Simulation summary

Formula	Space group	System	Theory	Remark	Result
Ce2SrPbO6	R3	-1% biaxial strain in the (11-20) plane	MACE-MPA-0 (machine-learned potential)	-	total energy per atom referenced to zero strain 1.323 meV atom⁻¹; average in-plane stress (σ_xx + σ_yy)/2 (tensile > 0) -1.285 GPa
ordered WS0.25Se1.75	P3m1	+3.6% uniaxial strain along [1-100], other dimensions held	PBE+D3(BJ)	-	total energy per atom referenced to zero strain 14.82 meV atom⁻¹; uniaxial stress (+ tensile, − compressive) 6.591 GPa
NbTi2VS8	P2/m	-	DFT (PBEsol)	-	N(E) within ~0.4 eV of E_F 0.476 states/eV per atom; electron spin polarization in an energy window around E_F 27.38 %; maximum local spin moment 0.806 μ_B
Sr2LuIn	Fm-3m	-	DFT (PBEsol)	without LO-TO splitting	top zone-centre optical mode 117 cm^-1
Nb6TlIn	Pm-3	-	PET-OMat-S (machine-learned potential)	-	lowest Γ-point phonon frequency excluding acoustic modes (imaginary reported as negative) 45.33 cm^-1
Th2BiPTe2	P-4m2	-	SevenNet-0 (machine-learned potential)	-	lowest Γ-point phonon frequency excluding acoustic modes (imaginary reported as negative) 30.34 cm^-1
Ti2VCN2	Imm2	-	DFT (PBEsol)	-	volume per atom 9 Å^3/atom
AgBiV4O12	P-1	-	DFT (r2SCAN)	doubtful: it includes the strain energy of another functional's geometry	E_form -2.1 eV/atom